Q: What does optB88-vdW//rev-vdW-DF2 give for CH3C adsorbed on Al/Sc-terminated Al3Sc(111) (remark: the same calculation in rev-vdW-DF2 missed its lab check)?
A: The formation energy ΔEf with respect to gaseous CH₄ and H₂ is 1.90 eV.

Task: estimate the DD-PBE0 result for low-density amorphous InGaZnO₄ (4.75 g/cm³) containing one interstitial N₂ molecule (at the edge of a void, where it stays intact as N₂ at net charge 0, neither N attached to a metal, electron chemical potential at the CBM, N₂ gas reservoir) (remark: a learned potential made the glass; not checked against measurements; without dispersion; one site in one model).
Answer: formation energy at charge 0 -0.02 eV

Task: estimate the DD-PBE0 result for interstitial fluorine in amorphous indium zinc oxide (In:Zn = 2:1) (fluoride site in the -1 state, F bound to 2 In (2.08, 2.10 Å), EF at the CB edge, ref. ½F₂) (remark: a learned potential made the glass; not checked against measurements; one site in one model).
Answer: formation energy at charge -1 -2.85 eV

Q: What does RPBE//rev-vdW-DF2 give for CHC(O)NC adsorbed on Ru(10-15) (remark: the same calculation in rev-vdW-DF2 missed its lab check)?
A: The reaction energy of formation from gaseous CH₄, NH₃, H₂O and H₂ is 5.66 eV.

Task: estimate the hybrid DFT (HSE06) result for a single water molecule incorporated molecularly or as two hydroxyl groups in amorphous indium gallium zinc oxide (In:Ga:Zn = 2:1:1) (at a site beside a void where it rests at charge 0 as two hydroxyls, with O bonded to Zn at 2.06 Å, In at 2.11 Å, and O bonded to Ga at 1.85 Å, Zn at 2.04 Å, Fermi level at the conduction band minimum, against water vapour) (remark: a learned potential made the glass; not checked against measurements, and a related check on crystals missed; without dispersion; one site in one model).
Answer: formation energy at charge 0 -1.16 eV

Q: What does RPBE//rev-vdW-DF2 give for Mo(NH₃)(OH) on Mo/N-terminated β-Mo₂N(001) (remark: the same calculation in rev-vdW-DF2 missed its lab check)?
A: The formation energy w.r.t. Mo(s) + NH₃(g) + H₂O(g) + H₂(g) is 0.08 eV.

Task: estimate the optB88-vdW//rev-vdW-DF2 result for C/C54-TiSi₂(111) (Si-terminated, 13.2 preadsorbed Si/nm²) (slab cell with a surface area of 1.36 nm²) (remark: the same calculation in rev-vdW-DF2 missed its lab check on clean surfaces; the search may have missed a lower arrangement of the layer).
Answer: formation energy ΔEf with respect to gaseous CH₄ and H₂ 1.41 eV

Q: What does r2SCAN+rVV10//rev-vdW-DF2 give for adsorbed CCCHCHCCHO on Mo(111) (remark: the same calculation in rev-vdW-DF2 missed its lab check)?
A: The E_form (ref. CH₄(g), H₂O(g), H₂(g)) is 5.13 eV.

Task: estimate the RPBE//rev-vdW-DF2 result for Ni(PF₃)₃ adsorbed on the Ni/Si-terminated NiSi(111) surface (remark: the same calculation in rev-vdW-DF2 missed its lab check).
Answer: formation energy w.r.t. Ni(s) + HF(g) + PH₃(g) + H₂(g) -4.40 eV

Q: What does HSE06 (relaxed in HSE06) give for interstitial oxygen in amorphous gallium zinc oxide (Ga:Zn = 5:1) (at a site where it rests at charge 0 as a peroxide ion, with O bonded to Ga at 1.82 Å, and O bonded to Zn at 1.92 Å, Ga at 1.92 Å, Fermi level at the conduction band minimum, against ½O2) (remark: a learned potential made the glass; not checked against measurements, and a related check on crystals missed; one site in one model)?
A: The formation energy at charge 0 is 1.39 eV, the formation energy at charge -1 is -0.24 eV and the formation energy at charge -2 is -2.14 eV.

Task: estimate the DD-PBE0 result for molecular N₂ at an interstitial site in a-In-Zn-O (In:Zn atomic ratio 1:2) (at the edge of a void, where it stays intact as N₂ at net charge 0, neither N attached to a metal, electron chemical potential at the CBM, N₂ gas reservoir) (remark: a learned potential made the glass; not checked against measurements; without dispersion; one site in one model).
Answer: formation energy at charge 0 1.59 eV

Task: estimate the optB88-vdW//rev-vdW-DF2 result for AlH(Me-amd) adsorbed on Al/Co-terminated CoAl(110) (Me-amd: N,N'-dimethylacetamidinate) (remark: the same calculation in rev-vdW-DF2 missed its lab check).
Answer: formation energy w.r.t. Al(s) + CH₄(g) + NH₃(g) + H₂(g) 0.84 eV

Q: What does hybrid DFT (HSE06) give for an O vacancy near the interface of Al2O3 on 4H-SiC(0001) (0.5 Å into the amorphous Al2O3 from interface 2, the C face, (000-1), of 4H-SiC against Al2O3, at a site bonded to 1 Al + 1 C, Fermi level at the VBM of 4H-SiC, against O2 molecules) (remark: one site in one model; includes a wider rearrangement of the stack; the carrier is trapped on other atoms nearby; not converged with the cell's size; not checked against measurements)?
A: The formation energy of the defect with charge q = -1 is 4.45 eV.

Task: estimate the rev-vdW-DF2 result for adsorbed CH₃NCH on Co(0001) (remark: this method missed its lab check).
Answer: E_form (ref. CH₄(g), NH₃(g), H₂(g)) 1.77 eV

Q: What does optB88-vdW//rev-vdW-DF2 give for SiCl₂SiCl₃ on Si-terminated tetragonal MoSi₂(112) (remark: the same calculation in rev-vdW-DF2 missed its lab check)?
A: The E_form (ref. HCl(g), SiH₄(g), H₂(g)) is -5.61 eV.

Q: What does DFT (r2SCAN) give for interstitial oxygen in amorphous indium zinc oxide (In:Zn = 1:1) (at a site where it rests at charge 0 as a peroxide ion, with O bonded to Zn at 2.04 Å, In at 2.21 Å, Zn at 2.27 Å, and O bonded to Zn at 2.07 Å, In at 2.17 Å, Zn at 2.28 Å, Fermi level at the conduction band minimum, against ½O2) (remark: a learned potential made the glass; not checked against measurements, and a related check on crystals missed; one site in one model; in a larger cell the conduction band may take its electrons)?
A: The formation energy at charge -2 is -0.24 eV.

Task: estimate the DFT (r2SCAN) result for fluorine incorporated in place of oxygen in the amorphous Ga₂O₃ network (on a threefold O site with Ga neighbors at 1.82, 1.91 and 1.95 Å in the pristine host, Fermi energy at the conduction band edge, with respect to ½F₂ and ½O₂) (remark: a learned potential made the glass; not checked against measurements; one site in one model; the ion has left its site, so it's more like an interstitial near a neutral vacancy).
Answer: formation energy at charge -1 0.67 eV

Task: estimate the hybrid DFT (HSE06) result for an O vacancy near the interface of amorphous Al2O3 on bixbyite In2O3(001) (7.3 Å into the bixbyite In2O3 from interface 1, at a site bonded to 4 In, Fermi level at the VBM of bixbyite In2O3, against O2 molecules) (remark: one site in one model; not checked against measurements).
Answer: formation energy of the defect with charge q = +1 1.26 eV and formation energy of the defect with charge q = 0 3.98 eV

Q: What does hybrid DFT (HSE06) give for one N atom replacing one O atom in amorphous In-Ga-Zn oxide (In:Ga:Zn atomic ratio 4:1:1) (nearest neighbors of the original O atom: Ga (1.98 Å), Zn (2.05 Å), In (2.11 Å), In (2.21 Å), EF = EC, vs. ½N₂ and ½O₂) (remark: a learned potential made the glass; not checked against measurements, and a related check on crystals missed; one site in one model; may include the glass's own relaxation)?
A: The formation energy at charge -1 is 3.99 eV.

Task: estimate the r2SCAN+rVV10//rev-vdW-DF2 result for N(CH3)2 adsorbed on Si-terminated IrSi(011) (axes b < a < c) (remark: the same calculation in rev-vdW-DF2 missed its lab check).
Answer: E_form (ref. CH₄(g), NH₃(g), H₂(g)) 0.83 eV

Task: estimate the HISS result for N on O's site in amorphous In-Zn oxide (In:Zn = 5:1) (at an O site originally bonded to In at 2.06 Å, In at 2.13 Å, In at 2.24 Å, Fermi level at the conduction band minimum, against ½N2 and ½O2) (remark: a learned potential made the glass; not checked against measurements, and a related check on crystals missed; one site in one model; includes a lasting rearrangement of the glass).
Answer: formation energy at charge +1 4.81 eV

Q: What does r2SCAN+rVV10//rev-vdW-DF2 give for ring-C6 adsorbed on Si-terminated NiSi2(111) (ring-C6: a ring of bare carbon atoms) (remark: the same calculation in rev-vdW-DF2 missed its lab check; the surface itself rearranges)?
A: The formation energy ΔEf with respect to gaseous CH₄ and H₂ is 15.25 eV.

Task: estimate the RPBE//rev-vdW-DF2 result for CH₃CHC adsorbed on Ni-terminated δ-Ni₂Si(100) (axes b < a < c) (remark: the same calculation in rev-vdW-DF2 missed its lab check).
Answer: formation energy ΔEf with respect to gaseous CH₄ and H₂ 3.72 eV

Q: What does r2SCAN+rVV10//rev-vdW-DF2 give for CH₃NHCH/RhSi(011) (MnP-type, Si-terminated, axes b < a < c) (remark: the same calculation in rev-vdW-DF2 missed its lab check)?
A: The E_form (ref. CH₄(g), NH₃(g), H₂(g)) is 1.99 eV.